{"compound": "Mo4Ru6CoNi", "space_group": "Cm", "method": "SevenNet-0 (machine-learned potential)", "volume [Å³/atom]": 14.0}
{"compound": "Y3NiAl3", "space_group": "P-1", "system": "Co replacing Ni, 1/4 substitution", "method": "DFT-PBEsol", "substitution energy [eV]": 0.31}
{"compound": "ordered GaP0.5As0.5", "space_group": "P3m1", "system": "Si replacing P (site 1 of 2), 1/8 substitution", "method": "DFT-r2SCAN", "lattice constant a [Å]": 3.917, "lattice constant c [Å]": 12.98, "mean distance from the doped site to its 4 nearest neighbours [Å]": 2.377, "change in volume per atom [%]": 0.412}
{"compound": "MnNi2Zn", "space_group": "Fm-3m", "system": "(110) surface, 6.0 Å film", "method": "HISS", "work function [eV]": 4.26}
{"compound": "FeCoP4", "space_group": "P2/m", "system": "neutral vacancy on the Co sublattice, 24 atoms per supercell", "method": "rMS-RPBEl", "density of states within about 0.4 eV of the Fermi level [states/eV per atom]": 0.315, "spin polarisation near the Fermi level [%]": -4.81, "net spin moment of the cell [μB]": 0.838, "largest spin moment on one atom [μB]": 0.372}
{"compound": "YZnRhGe2", "space_group": "I-4m2", "system": "(100) facet, 6.0 Å thick film", "method": "DFT-r2SCAN", "surface energy [J/m2]": 1.46}
{"compound": "ordered Zr0.8Ti0.2N", "space_group": "I4/m", "method": "r²SCAN+SOC", "theoretical band gap [eV]": 0.00}
{"compound": "CeCuAl", "space_group": "P-62m", "method": "DFT-HSE06", "density of states within about 0.2 eV of the Fermi level [states/eV per atom]": 0.452, "spin polarisation near the Fermi level [%]": 5.52, "largest spin moment on one atom [μB]": 0.997}